Calculated properties

rev-vdW-DF2 run on transfer of the cyclo-CCHCHCHCHCH ligand from the Ru adatom of Ru(cyclo-CCHCHCHCHCH)* to the Ru(0001) surface (remark: this method missed its lab check) finished: Ea from the adsorbed reactant = 0.36 eV